free pair of neutral rubidium atoms, lowest electronic state found, relative to the separate atoms by scalar-relativistic CCSD(T) (remark: not checked against measurements) → interatomic potential at 2.2 Å 4.331 eV, interatomic potential at 2.4 Å 2.314 eV, interatomic potential at 2.6 Å 1.220 eV, interatomic potential at 2.8 Å 0.600 eV, interatomic potential at 3 Å 0.221 eV, interatomic potential at 3.25 Å -0.079 eV
single gas-phase pair of neutral He and Cr atoms, lowest electronic state found, relative to the separate atoms by scalar-relativistic CCSD(T) (remark: not checked against measurements) → interatomic potential at 0.07 Å 6129.7 eV, interatomic potential at 0.1 Å 3634.7 eV, interatomic potential at 0.125 Å 2567.8 eV, interatomic potential at 0.15 Å 1909.8 eV, interatomic potential at 0.2 Å 1155.1 eV, interatomic potential at 0.25 Å 742.1 eV
single gas-phase pair of neutral Cd and Pt atoms, lowest electronic state found, relative to the separate atoms by scalar-relativistic LDA (remark: not checked against measurements; lacks spin-orbit coupling, which matters here) → interatomic potential at 1.1 Å 185.5 eV, interatomic potential at 1.2 Å 119.2 eV, interatomic potential at 1.3 Å 76.43 eV, interatomic potential at 1.4 Å 48.66 eV, interatomic potential at 1.5 Å 30.50 eV, interatomic potential at 1.6 Å 18.56 eV
single gas-phase pair of neutral Na and S atoms, lowest electronic state found, relative to the separate atoms by scalar-relativistic LDA (remark: not checked against measurements) → interatomic potential at 1.5 Å 5.069 eV, interatomic potential at 1.6 Å 2.656 eV, interatomic potential at 1.8 Å -0.334 eV, interatomic potential at 2 Å -1.889 eV, interatomic potential at 2.2 Å -2.701 eV
single gas-phase pair of neutral Ne and Ir atoms, lowest electronic state found, relative to the separate atoms by scalar-relativistic LDA (remark: not checked against measurements; lacks spin-orbit coupling, which matters here) → interatomic potential at 2.6 Å -0.037 eV, interatomic potential at 2.8 Å -0.056 eV
single gas-phase pair of neutral Be and Ba atoms, lowest electronic state found, relative to the separate atoms by scalar-relativistic Hartree-Fock (remark: not checked against measurements) → interatomic potential at 1.5 Å 10.88 eV, interatomic potential at 1.6 Å 7.962 eV, interatomic potential at 1.8 Å 4.554 eV, interatomic potential at 2 Å 2.795 eV, interatomic potential at 2.2 Å 1.801 eV, interatomic potential at 2.4 Å 1.252 eV
an isolated pair of neutral Sr and Te atoms, lowest electronic state found, relative to the separate atoms by scalar-relativistic ωB97M-V (remark: not checked against measurements) → interatomic potential at 0.7 Å 997.8 eV, interatomic potential at 0.8 Å 604.2 eV, interatomic potential at 0.9 Å 380.9 eV, interatomic potential at 1 Å 251.3 eV, interatomic potential at 1.1 Å 171.3 eV, interatomic potential at 1.2 Å 118.9 eV
an isolated pair of neutral Au and Pb atoms, lowest electronic state found, relative to the separate atoms by scalar-relativistic CCSD(T) (remark: not checked against measurements) → interatomic potential at 0.45 Å 8374.6 eV, interatomic potential at 0.9 Å 640.8 eV, interatomic potential at 1 Å 404.8 eV, interatomic potential at 1.1 Å 260.6 eV
single gas-phase pair of neutral Lu and Pt atoms, lowest electronic state found, relative to the separate atoms by scalar-relativistic CCSD(T) (remark: not checked against measurements; lacks spin-orbit coupling, which matters here) → interatomic potential at 1.8 Å 0.146 eV, interatomic potential at 2 Å -3.924 eV
an isolated pair of neutral Ne and Fe atoms, lowest electronic state found, relative to the separate atoms by scalar-relativistic r2SCAN (remark: not checked against measurements) → interatomic potential at 1 Å 43.65 eV, interatomic potential at 1.1 Å 27.46 eV, interatomic potential at 1.2 Å 17.28 eV, interatomic potential at 1.3 Å 10.79 eV, interatomic potential at 1.4 Å 6.616 eV, interatomic potential at 1.5 Å 4.090 eV
single gas-phase pair of neutral Mn and Lu atoms, lowest electronic state found, relative to the separate atoms by scalar-relativistic r2SCAN (remark: not checked against measurements) → interatomic potential at 1.3 Å 24.58 eV, interatomic potential at 1.4 Å 14.57 eV, interatomic potential at 1.5 Å 8.340 eV, interatomic potential at 1.6 Å 4.676 eV, interatomic potential at 1.8 Å 1.353 eV, interatomic potential at 2 Å -0.083 eV
an isolated pair of neutral Be and Rb atoms, lowest electronic state found, relative to the separate atoms by scalar-relativistic CCSD(T) (remark: not checked against measurements) → interatomic potential at 2.4 Å 1.195 eV, interatomic potential at 2.6 Å 0.763 eV, interatomic potential at 2.8 Å 0.379 eV, interatomic potential at 3 Å 0.151 eV
an isolated pair of neutral Y and Rh atoms, lowest electronic state found, relative to the separate atoms by scalar-relativistic CCSD(T) (remark: not checked against measurements; less sure, as one determinant describes the pair poorly) → interatomic potential at 0.6 Å 1440.7 eV, interatomic potential at 1.4 Å 20.91 eV, interatomic potential at 1.5 Å 10.15 eV, interatomic potential at 1.6 Å 3.501 eV
single gas-phase pair of neutral As and Au atoms, lowest electronic state found, relative to the separate atoms by scalar-relativistic LDA (remark: not checked against measurements) → interatomic potential at 0.35 Å 8937.9 eV, interatomic potential at 0.4 Å 6138.7 eV, interatomic potential at 0.45 Å 4333.2 eV, interatomic potential at 0.5 Å 3093.0 eV, interatomic potential at 0.6 Å 1621.4 eV, interatomic potential at 0.7 Å 912.7 eV
single gas-phase pair of neutral B and V atoms, lowest electronic state found, relative to the separate atoms by scalar-relativistic CCSD(T) (remark: not checked against measurements) → interatomic potential at 0.35 Å 733.8 eV, interatomic potential at 0.4 Å 525.8 eV, interatomic potential at 0.45 Å 389.7 eV, interatomic potential at 0.5 Å 295.0 eV, interatomic potential at 0.6 Å 170.5 eV, interatomic potential at 0.7 Å 96.54 eV
single gas-phase pair of neutral P and Co atoms, lowest electronic state found, relative to the separate atoms by scalar-relativistic ωB97M-V (remark: not checked against measurements) → interatomic potential at 1.8 Å -1.204 eV, interatomic potential at 2 Å -1.744 eV